amorphous InGaZnO<sub>4</sub> quenched at 270 K/ps, Zn atom (bonded to 4 O; 3.20 Å from the defect) at an O vacancy (charge 0; the missing O was bonded to 2 Ga and 1 Zn; nearest metals Zn at 1.6 Å, Ga at 1.8 Å, Ga at 1.8 Å, Zn at 3.2 Å and In at 3.4 Å) by DFT-r2SCAN (remark: such values missed their lab check; a learned potential made the glass) → C_Q (e²qQ/h) of ⁶⁷Zn 20.8 MHz, asymmetry parameter η of the electric field gradient tensor 0.75
non-crystalline In–Ga–Zn oxide with [In]:[Ga]:[Zn] = 3:1:2, Zn atom (bonded to 4 O at 1.89 to 2.16 Å), defect-free, quenched sample 7 by HSE06 on r2SCAN geometries (remark: such values missed their lab check; a learned potential made the glass; the sign means little, as η is near 1) → C_Q (e²qQ/h) of ⁶⁷Zn -30.7 MHz
Ga-Zn-O in the amorphous phase (Ga:Zn at. ratio 1:5), Zn atom (bonded to 4 O; 3.88 Å from the defect) (the higher in coupling of 2 such) at an O vacancy holding one H (charge -1; as H on metal; the missing O was bonded to 4 Zn; nearest metals Zn at 1.8 Å, Zn at 1.8 Å, Zn at 2.2 Å, Zn at 2.7 Å and Zn at 3.3 Å) by LAK on r2SCAN geometries (remark: such values missed their lab check; a learned potential made the glass; metals trap two of the electrons, and in HSE06 such forms are almost never as stable as charge +1) → C_Q (e²qQ/h) of ⁶⁷Zn 10.7 MHz
In-Zn-O in the amorphous phase (In:Zn at. ratio 1:3), Zn atom (bonded to 4 O; 2.64 Å from the defect) at interstitial H (charge -1; as a hydroxyl; nearest metals Zn at 2.2 Å, Zn at 2.3 Å, Zn at 2.4 Å, Zn at 2.6 Å and In at 2.8 Å) by HSE06 on r2SCAN geometries (remark: such values missed their lab check; a learned potential made the glass; it may ionize in a larger cell; metals trap two of the electrons, and in HSE06 such forms are almost never as stable as charge +1) → C_Q (e²qQ/h) of ⁶⁷Zn 40.2 MHz
amorphous In-Ga-Zn oxide (In:Ga:Zn = 1:3:6), Zn atom (bonded to 4 O; 2.71 Å from the defect) at interstitial H (charge -1; as a hydroxyl; nearest metals Ga at 2.3 Å, Zn at 2.4 Å, Zn at 2.7 Å, Zn at 2.8 Å and In at 3.0 Å) by HSE06 on r2SCAN geometries (remark: such values missed their lab check; a learned potential made the glass; metals trap two of the electrons, and in HSE06 such forms are almost never as stable as charge +1) → C_Q (e²qQ/h) of ⁶⁷Zn 27.1 MHz